{"formula": "protolytic cleavage of a ligand from IrF6 by CH3CH(CH3)OH yielding Ir(CH3CH(CH3)O)F5 and HF in the gas phase", "xc": "PBE0-D3(BJ)//ωB97X-D3(BJ)", "remark": "the same calculation in ωB97M-V missed its lab check on activation energies; strong spin-orbit coupling is left out", "activation enthalpy at 298 K (from separated reactants, quartet path) [kJ/mol]": 100.6}
{"formula": "bimolecular gas-phase abstraction step CH3 + Al(C2H5)3 → CH4 + Al(CH3CH)(C2H5)2", "xc": "PBE0-D3(BJ)//ωB97X-D3(BJ)", "remark": "the same calculation in ωB97M-V missed its lab check on activation energies", "activation enthalpy at 298 K (from separated reactants, doublet path) [kJ/mol]": 19.9}
{"formula": "protonolysis reaction GeH4(g) + N2H4(g) → GeH3NHNH2(g) + H2(g)", "xc": "PW6B95-D3(BJ)//ωB97X-D3(BJ)", "remark": "the same calculation in ωB97M-V missed its lab check on activation energies", "activation enthalpy at 298 K (from separated reactants, singlet path) [kJ/mol]": 194.2}
{"formula": "gas-phase reaction SiF(CH3)3 → SiF(CH2)(CH3) + CH4", "xc": "ωB97M(2)//PBE0-D3(BJ)", "remark": "the same calculation in ωB97M-V missed its lab check on main-group barriers", "activation enthalpy at 298 K (one step) [kJ/mol]": 373.2}
{"formula": "gas-phase reaction TiCp2(OiPr)2 → TiCp2H(OiPr) + Me2CO", "xc": "PBE0-D3(BJ)", "remark": "not checked against measurements", "activation enthalpy at 298 K (one step) [kJ/mol]": 194.2, "activation entropy at 298 K and 1 bar (one step) [J/(mol K)]": -13}
{"formula": "the gas-phase ligand exchange WF6 + SiH(CH3)3 → WHF5 + SiF(CH3)3", "xc": "PW6B95-D3(BJ)//ωB97X-D3(BJ)", "remark": "not checked against measurements; part of the path wasn't followed, so the barrier may be higher", "activation enthalpy at 298 K (from separated reactants, singlet path) [kJ/mol]": 72.9}
{"formula": "the gas-phase reaction Zn(N(CH3)2)(C2H5) → ZnH(N(CH3)2) + C2H4", "xc": "PBE0-D3(BJ)", "remark": "the same calculation in ωB97M-V missed its lab check on main-group barriers", "activation enthalpy at 298 K (one step) [kJ/mol]": 197.5, "activation entropy at 298 K and 1 bar (one step) [J/(mol K)]": -26}
{"formula": "gas-phase reaction CoCp(CO) + Si(OH)2(OSiH3)2 → CoH(OSi(OH)(OSiH3)2)Cp(CO)", "case": "second reactant: a molecular model of a geminal silanol; surface modeled: silica", "xc": "PW6B95-D3(BJ)//ωB97X-D3(BJ)", "remark": "not checked against measurements", "activation enthalpy at 298 K (from separated reactants, triplet path) [kJ/mol]": 114.2}
{"formula": "gas-phase reaction WBr6 + H2O → WBr5(OH) + HBr", "xc": "r2SCAN-D4//PBE0-D3(BJ)", "remark": "not checked against measurements; the barrier from the reactants' complex may be much higher", "activation enthalpy at 298 K (one step, from separated reactants) [kJ/mol]": 68.2}
{"formula": "gas-phase reaction Mo(acac)3 + H2 → MoH(acac)2 + Hacac", "case": "acac: acetylacetonato", "xc": "ωB97M-V//PBE0-D3(BJ)", "remark": "not checked against measurements; the saddle lies below the separated products; oxidative addition wasn't searched", "activation enthalpy at 298 K (one step, from separated reactants) [kJ/mol]": 138.6, "Gibbs energy of activation at 298 K and 1 bar (one step, from separated reactants) [kJ/mol]": 169, "Gibbs energy of activation at 500 K and 1 bar (one step, from separated reactants) [kJ/mol]": 190, "Gibbs energy of activation at 700 K and 1 bar (one step, from separated reactants) [kJ/mol]": 213}
{"formula": "gas-phase reaction CoCp2 + HF → CoCpF + CpH", "xc": "ωB97M(2)//PBE0-D3(BJ)", "remark": "not checked against measurements; the saddle lies below the separated products; far from the other functionals; a ground state's spin is unsure; the products need a change of spin; the barrier from the reactants' complex may be much higher", "activation enthalpy at 298 K (one step, from separated reactants) [kJ/mol]": 144.7}
{"formula": "BCl3 + SiH(CH3)3 → BHCl2 + SiCl(CH3)3 (gas-phase ligand exchange)", "xc": "r2SCAN-D4//ωB97X-D3(BJ)", "remark": "not checked against measurements", "activation enthalpy at 298 K (from separated reactants, singlet path) [kJ/mol]": 54.6}
{"formula": "gas-phase reaction Ge(OEt)4 → Ge(OH)(OEt)3 + C2H4", "xc": "r2SCAN-D4//PBE0-D3(BJ)", "remark": "not checked against measurements", "activation enthalpy at 298 K (one step) [kJ/mol]": 236.2}
{"formula": "gas-phase reaction Al(CH3CH(CH3)O)(C2H5)2 → Al(C2H5)2(CH3) + CH3CHO", "xc": "r2SCAN-D4//PBE0-D3(BJ)", "remark": "the same calculation in ωB97M-V missed its lab check on main-group barriers; the saddle lies below the separated products", "activation enthalpy at 298 K (one step) [kJ/mol]": 136.5}
{"formula": "the gas-phase protolysis Al(CH3)3 + CH3OH → Al(CH3O)(CH3)2 + CH4", "xc": "PBE0-D3(BJ)//ωB97X-D3(BJ)", "remark": "the same calculation in ωB97M-V missed its lab check on activation energies", "activation enthalpy at 298 K (from separated reactants, singlet path) [kJ/mol]": -29.2}
{"formula": "gas-phase reaction AlMe2Cl + NH3 → AlMeCl(NH2) + CH4", "xc": "PBE0-D3(BJ)", "remark": "not checked against measurements; the barrier from the reactants' complex may be much higher", "activation enthalpy at 298 K (one step, from separated reactants) [kJ/mol]": 4.0, "activation entropy at 298 K and 1 bar (one step, from separated reactants) [J/(mol K)]": -154}
{"formula": "gas-phase protolysis RhCp(CO)2 + HI → RhI(CO)2 + CpH", "xc": "ωB97M-V//ωB97X-D3(BJ)", "remark": "this method missed its lab check on activation energies", "activation enthalpy at 298 K (from separated reactants, singlet path) [kJ/mol]": 93.3}
{"formula": "gas-phase reaction Ti(NEt2)4 → TiH(NEt2)3 + EtN=CHMe", "xc": "PBE0-D3(BJ)", "remark": "not checked against measurements", "activation enthalpy at 298 K (one step) [kJ/mol]": 190.9, "activation entropy at 298 K and 1 bar (one step) [J/(mol K)]": -30}
{"formula": "gas-phase reaction Al(CH2CHCH2)(N(CH3)2)2 → Al(CH2CHCH)(N(CH3)2) + HN(CH3)2", "xc": "r2SCAN+rVV10//PBE0-D3(BJ)", "remark": "the same calculation in ωB97M-V missed its lab check on main-group barriers; the saddle lies below the separated products", "activation enthalpy at 298 K (one step) [kJ/mol]": 137.1}
{"formula": "gas-phase reaction Hf(OMe)4 + NH3 → Hf(NH2)(OMe)3 + MeOH", "xc": "CCSD(T)//PBE0-D3(BJ)", "remark": "not checked against measurements; the saddle lies below the separated products; the barrier from the reactants' complex may be much higher", "activation enthalpy at 298 K (one step, from separated reactants) [kJ/mol]": 39.3}
{"formula": "addition reaction Rh(acac)(g) + NH3(g) → RhH(acac)(NH2)(g)", "case": "acac: acetylacetonate", "xc": "PW6B95-D3(BJ)//ωB97X-D3(BJ)", "remark": "the same calculation in ωB97M-V missed its lab check on activation energies; a ground state's spin is unsure", "activation enthalpy at 298 K (from separated reactants, singlet path) [kJ/mol]": -6.4}
{"formula": "gas-phase reaction Al(CH3)3 + Si(OH)(OSiH3)3 → Al(OSi(OSiH3)3)(CH3)2 + CH4", "case": "second reactant: a molecular model of a lone silanol; surface modeled: silica", "xc": "PW6B95-D3(BJ)//ωB97X-D3(BJ)", "remark": "not checked against measurements", "activation enthalpy at 298 K (from separated reactants, singlet path) [kJ/mol]": -36.1}
{"formula": "gas-phase reaction Sc(Me-amd)3 → Sc(CH3NC(CH2)NCH3)(Me-amd) + HMe-amd", "case": "HMe-amd: N,N'-dimethylacetamidine, Me-amd: N,N'-dimethylacetamidinate", "xc": "r2SCAN+rVV10//PBE0-D3(BJ)", "remark": "the same calculation in ωB97M-V missed its lab check on main-group barriers; the saddle lies below the separated products", "activation enthalpy at 298 K (one step) [kJ/mol]": 150.2}
{"formula": "gas-phase protolysis Ru(C2H5)Cp(CO)2 + H2O2 → Ru(OOH)Cp(CO)2 + C2H6", "xc": "PBE0-D3(BJ)//ωB97X-D3(BJ)", "remark": "the same calculation in ωB97M-V missed its lab check on activation energies", "activation enthalpy at 298 K (from separated reactants, singlet path) [kJ/mol]": 186.1}
{"formula": "gas-phase reaction SeHF → Se + HF", "xc": "r2SCAN-D4//PBE0-D3(BJ)", "remark": "not checked against measurements; the products need a change of spin", "activation enthalpy at 298 K (one step) [kJ/mol]": 186.3}
{"formula": "the gas-phase reaction Ru(tmm)(CO)2 + Si(CH3)(OSiH3)3 → Ru(Si(OSiH3)3)(CH3)(tmm)(CO)2", "case": "second reactant: a molecular model of a methyl; surface modeled: a low-k organosilicate; tmm: trimethylenemethane", "xc": "r2SCAN-D4//ωB97X-D3(BJ)", "remark": "not checked against measurements", "activation enthalpy at 298 K (from separated reactants, singlet path) [kJ/mol]": 30.3}
{"formula": "gas-phase reaction SiH2(NEt2)2 + HF → SiH2F(NEt2) + HNEt2", "xc": "ωB97M(2)//PBE0-D3(BJ)", "remark": "not checked against measurements; the barrier from the reactants' complex may be much higher", "activation enthalpy at 298 K (one step, from separated reactants) [kJ/mol]": 7.4}
{"formula": "gas-phase reaction LaEt3 + H2O → LaEt2(OH) + C2H6", "xc": "ωB97M-V//PBE0-D3(BJ)", "remark": "not checked against measurements; the reactants first form a complex; the barrier from the reactants' complex may be much higher", "activation enthalpy at 298 K (one step, from separated reactants) [kJ/mol]": -65.3, "Gibbs energy of activation at 298 K and 1 bar (one step, from separated reactants) [kJ/mol]": -24, "Gibbs energy of activation at 500 K and 1 bar (one step, from separated reactants) [kJ/mol]": 5, "Gibbs energy of activation at 700 K and 1 bar (one step, from separated reactants) [kJ/mol]": 34}
{"formula": "the gas-phase ligand exchange GeCl4 + AlI3 → GeCl3I + AlClI2", "xc": "ωB97M-V//ωB97X-D3(BJ)", "remark": "not checked against measurements", "activation enthalpy at 298 K (from separated reactants, singlet path) [kJ/mol]": 35.8}
{"formula": "gas-phase reaction CH3NCHC(CH2)OH → CH2CCHNCH2 + H2O", "xc": "PBE0-D3(BJ)", "remark": "the same calculation in ωB97M-V missed its lab check on main-group barriers", "activation enthalpy at 298 K (one step) [kJ/mol]": 334.2, "activation entropy at 298 K and 1 bar (one step) [J/(mol K)]": -3}
{"formula": "gas-phase reaction GeH3(NiPr2) → GeH4 + iPrN=CMe2", "xc": "ωB97M-V//PBE0-D3(BJ)", "remark": "not checked against measurements", "activation enthalpy at 298 K (one step) [kJ/mol]": 298.1, "Gibbs energy of activation at 298 K and 1 bar (one step) [kJ/mol]": 301, "Gibbs energy of activation at 500 K and 1 bar (one step) [kJ/mol]": 302, "Gibbs energy of activation at 700 K and 1 bar (one step) [kJ/mol]": 302}
{"formula": "gas-phase reaction Te(tBu)2 + H2O → Te(tBu)(OH) + isobutane", "xc": "r2SCAN-D4//PBE0-D3(BJ)", "remark": "not checked against measurements; the barrier from the reactants' complex may be much higher", "activation enthalpy at 298 K (one step, from separated reactants) [kJ/mol]": 205.0}